We ran PBEsol on ordered Hg$_{0.75}$Zn$_{0.25}$S$_{0.25}$Te$_{0.75}$ in R3m and found that its C$_{44}$ is 10.71 GPa, its VRH Poisson's ratio is 0.355, its polycrystalline longitudinal elastic wave velocity v$_l$ is 2.954 km/s, its v$_t$ (polycrystal) is 1.399 km/s and its Debye temperature derived from elastic moduli is 150.4 K.
We ran PET-OMat-S (machine-learned potential) on Mg4SSe2Te in I-42m and found that its C$_{44}$ is 21.37 GPa, its VRH Poisson's ratio is 0.351, its polycrystalline longitudinal elastic wave velocity v$_l$ is 4.590 km/s, its v$_t$ (polycrystal) is 2.200 km/s and its Debye temperature derived from elastic moduli is 243.7 K.
We ran PET-OMat-S (machine-learned potential) on AlCdSbSe in R3m and found that its C$_{44}$ is 18.45 GPa, its VRH Poisson's ratio is 0.301, its polycrystalline longitudinal elastic wave velocity v$_l$ is 3.934 km/s, its v$_t$ (polycrystal) is 2.098 km/s and its Debye temperature derived from elastic moduli is 224.8 K.
When Tl2TeO2F4 in I4/m is calculated with r2SCAN, the C$_{44}$ is -2.23 GPa.
When Hg$_4$P$_6$N$_{12}$O in I-43m is calculated with LDA, the C$_{44}$ is 54.74 GPa, the VRH Poisson's ratio is 0.377, the polycrystalline longitudinal elastic wave velocity v$_l$ is 6.031 km/s, the v$_t$ (polycrystal) is 2.678 km/s and the Debye temperature derived from elastic moduli is 386.2 K.
When MnRb$_2$H$_4$ in I4/mmm is calculated with PBEsol (remark: not the ground state), the C$_{44}$ is 6.05 GPa and the largest atomic spin magnetic moment is 3.289 Bohr magnetons.
When ordered Ba$_{0.8}$Sr$_{0.2}$O in I4/m is calculated with rigid-ion Morse (force field), the C$_{44}$ is 18.64 GPa, the VRH Poisson's ratio is 0.280, the polycrystalline longitudinal elastic wave velocity v$_l$ is 4.127 km/s, the v$_t$ (polycrystal) is 2.283 km/s and the Debye temperature derived from elastic moduli is 278.8 K.
When beta′-Cu$_4$Ti is calculated with PET-OMat-S (machine-learned potential), the C$_{44}$ is 76.57 GPa, the VRH Poisson's ratio is 0.343, the polycrystalline longitudinal elastic wave velocity v$_l$ is 5.028 km/s, the v$_t$ (polycrystal) is 2.456 km/s and the Debye temperature derived from elastic moduli is 352.4 K.
When AuMgSrSi$_2$ in I-4m2 is calculated with MACE-MPA-0 (machine-learned potential), the C$_{44}$ is 47.80 GPa, the VRH Poisson's ratio is 0.239, the polycrystalline longitudinal elastic wave velocity v$_l$ is 4.609 km/s, the v$_t$ (polycrystal) is 2.698 km/s and the Debye temperature derived from elastic moduli is 324.1 K.
We ran PET-OMAD-S (machine-learned potential) on Ta2V3W in R-3m and found that its C$_{44}$ is 69.57 GPa, its VRH Poisson's ratio is 0.358, its polycrystalline longitudinal elastic wave velocity v$_l$ is 4.723 km/s, its v$_t$ (polycrystal) is 2.222 km/s and its Debye temperature derived from elastic moduli is 300.5 K.
When TiTa2Al2 in P4/mbm is calculated with SevenNet-l3i5 (machine-learned potential), the C$_{44}$ is 100.8 GPa, the VRH Poisson's ratio is 0.333, the polycrystalline longitudinal elastic wave velocity v$_l$ is 5.082 km/s, the v$_t$ (polycrystal) is 2.540 km/s and the Debye temperature derived from elastic moduli is 329.2 K.
We ran MACE-MPA-0 (machine-learned potential) on AuCoTi$_4$ in P4/mmm and found that its C$_{44}$ is 77.21 GPa, its VRH Poisson's ratio is 0.340, its polycrystalline longitudinal elastic wave velocity v$_l$ is 5.323 km/s, its v$_t$ (polycrystal) is 2.620 km/s and its Debye temperature derived from elastic moduli is 349.4 K.
When Ti$_7$P$_3$ in P6$_3$mc is calculated with PET-OMat-S (machine-learned potential), the C$_{44}$ is 70.78 GPa, the VRH Poisson's ratio is 0.281, the polycrystalline longitudinal elastic wave velocity v$_l$ is 7.093 km/s, the v$_t$ (polycrystal) is 3.915 km/s and the Debye temperature derived from elastic moduli is 523.5 K.
We ran PBEsol on TiCdInCl$_6$ in P312 and found that its C$_{44}$ is 8.56 GPa, its largest atomic spin magnetic moment is 0.737 Bohr magnetons, its VRH Poisson's ratio is 0.340, its polycrystalline longitudinal elastic wave velocity v$_l$ is 3.003 km/s, its v$_t$ (polycrystal) is 1.478 km/s and its Debye temperature derived from elastic moduli is 164.2 K.
When ordered Ba$_{0.5}$Sr$_{0.5}$Cl$_2$ in P4/mmm is calculated with PET-MAD-S 1.6 (machine-learned potential), the C$_{44}$ is 9.41 GPa, the VRH Poisson's ratio is 0.331, the polycrystalline longitudinal elastic wave velocity v$_l$ is 4.018 km/s, the v$_t$ (polycrystal) is 2.021 km/s and the Debye temperature derived from elastic moduli is 215.6 K.
We ran CHGNet 0.3.0 (machine-learned potential) on TaLaSbO$_6$ in P312 (in the unit cell of LaRuSbO$_6$) and found that its C$_{44}$ is 37.31 GPa, its VRH Poisson's ratio is 0.405, its polycrystalline longitudinal elastic wave velocity v$_l$ is 4.775 km/s, its v$_t$ (polycrystal) is 1.905 km/s and its Debye temperature derived from elastic moduli is 265.9 K.
We ran PET-MAD-S 1.6 (machine-learned potential) on ordered Ga$_{0.875}$Al$_{0.125}$As$_{0.25}$Sb$_{0.75}$ in R3m and found that its C$_{44}$ is 28.67 GPa, its VRH Poisson's ratio is 0.249, its estimated Vickers hardness (empirical correlation) is 4.796 GPa, its polycrystalline longitudinal elastic wave velocity v$_l$ is 4.241 km/s, its v$_t$ (polycrystal) is 2.453 km/s and its Debye temperature derived from elastic moduli is 268.8 K.
When Mg2In2Se3Te2 in P-3m1 is calculated with PET-OMat-S+D3(BJ) (machine-learned potential), the C$_{44}$ is 18.54 GPa and the VRH Poisson's ratio is 0.284.
We ran PBEsol on Pd3Al in Pm-3m (on the lattice of Pd3Sn) and found that its C$_{44}$ is 60.68 GPa, its VRH Poisson's ratio is 0.336, its polycrystalline longitudinal elastic wave velocity v$_l$ is 4.284 km/s, its v$_t$ (polycrystal) is 2.130 km/s and its Debye temperature derived from elastic moduli is 284.2 K.
When NiTi$_4$ in I4/m is calculated with EAM (force field), the C$_{44}$ is 71.49 GPa, the VRH Poisson's ratio is 0.364, the polycrystalline longitudinal elastic wave velocity v$_l$ is 5.568 km/s, the v$_t$ (polycrystal) is 2.574 km/s and the Debye temperature derived from elastic moduli is 340.1 K.
We ran PET-OMat-S (machine-learned potential) on GaNiZr$_4$N$_2$ in P-6m2 and found that its C$_{44}$ is 73.30 GPa, its VRH Poisson's ratio is 0.291, its polycrystalline longitudinal elastic wave velocity v$_l$ is 5.879 km/s, its v$_t$ (polycrystal) is 3.189 km/s and its Debye temperature derived from elastic moduli is 424.3 K.
We ran PET-OMat-S (machine-learned potential) on Mn$_5$NiRh$_4$ in P3m1 and found that its C$_{44}$ is 108.4 GPa, its VRH Poisson's ratio is 0.249, its polycrystalline longitudinal elastic wave velocity v$_l$ is 6.102 km/s, its v$_t$ (polycrystal) is 3.529 km/s and its Debye temperature derived from elastic moduli is 508.1 K.
When Ag$_3$Zn in Pm-3m is calculated with r2SCAN, the C$_{44}$ is 46.98 GPa, the VRH Poisson's ratio is 0.371, the polycrystalline longitudinal elastic wave velocity v$_l$ is 3.836 km/s, the v$_t$ (polycrystal) is 1.736 km/s and the Debye temperature derived from elastic moduli is 228.7 K.
When ReBaF$_6$ in R-3m is calculated with PBEsol, the C$_{44}$ is 19.45 GPa, the largest atomic spin magnetic moment is 1.692 Bohr magnetons, the VRH Poisson's ratio is 0.321, the polycrystalline longitudinal elastic wave velocity v$_l$ is 3.705 km/s, the v$_t$ (polycrystal) is 1.903 km/s and the Debye temperature derived from elastic moduli is 258.8 K.
When Co$_2$ZrSiGe in I4mm is calculated with PET-OMat-S (machine-learned potential), the C$_{44}$ is 87.38 GPa, the VRH Poisson's ratio is 0.286, the polycrystalline longitudinal elastic wave velocity v$_l$ is 6.152 km/s, the v$_t$ (polycrystal) is 3.366 km/s and the Debye temperature derived from elastic moduli is 462.2 K.
When B$_6$P$_2$AsSb$_3$ in P3m1 is calculated with PBEsol, the C$_{44}$ is 86.33 GPa, the VRH Poisson's ratio is 0.185, the estimated Vickers hardness (empirical correlation) is 15.12 GPa, the polycrystalline longitudinal elastic wave velocity v$_l$ is 7.046 km/s, the v$_t$ (polycrystal) is 4.380 km/s and the Debye temperature derived from elastic moduli is 582.5 K.
We ran PET-OMat-S (machine-learned potential) on In$_8$Cu$_2$AuPd in I4/mmm and found that its C$_{44}$ is 24.35 GPa, its VRH Poisson's ratio is 0.318, its polycrystalline longitudinal elastic wave velocity v$_l$ is 3.300 km/s, its v$_t$ (polycrystal) is 1.707 km/s and its Debye temperature derived from elastic moduli is 200.8 K.
When Hg6S4SeTe in P3m1 is calculated with PET-OMat-S (machine-learned potential), the C$_{44}$ is 12.29 GPa, the VRH Poisson's ratio is 0.350, the polycrystalline longitudinal elastic wave velocity v$_l$ is 2.919 km/s, the v$_t$ (polycrystal) is 1.404 km/s and the Debye temperature derived from elastic moduli is 152.6 K.
We ran MACE-MPA-0 (machine-learned potential) on Ni2CuIn4 in R-3m and found that its C$_{44}$ is 30.30 GPa, its VRH Poisson's ratio is 0.345, its polycrystalline longitudinal elastic wave velocity v$_l$ is 3.616 km/s, its v$_t$ (polycrystal) is 1.758 km/s and its Debye temperature derived from elastic moduli is 218.6 K.
When Mo$_2$ZrS$_8$ in P-3m1 is calculated with PET-OMAD-S+D3(BJ) (machine-learned potential) (remark: doubtful: the cell is unstable against strain in DFT), the C$_{44}$ is 15.49 GPa and the VRH Poisson's ratio is 0.360.
We ran PET-OMat-S (machine-learned potential) on Y3Co2In4 in P-6 and found that its C$_{44}$ is 54.28 GPa, its VRH Poisson's ratio is 0.285, its polycrystalline longitudinal elastic wave velocity v$_l$ is 4.114 km/s, its v$_t$ (polycrystal) is 2.257 km/s and its Debye temperature derived from elastic moduli is 267.9 K.
We ran PET-OMat-S (machine-learned potential) on Pu2Au2In in P4/mbm (remark: not the ground state) and found that its C$_{44}$ is 36.86 GPa, its VRH Poisson's ratio is 0.356, its polycrystalline longitudinal elastic wave velocity v$_l$ is 2.702 km/s, its v$_t$ (polycrystal) is 1.279 km/s and its Debye temperature derived from elastic moduli is 146.7 K.